Within PBE0, SrCaYAgSe$_{4}$ [P2/m] (+1.6% biaxial strain in the (001) plane) is found to have a calculated band gap of 2.60 eV. Li$_{2}$LuBiTe$_{4}$ [P2/m] was studied in rMS-RPBEl, where its volume equals 29.1 Å³/atom.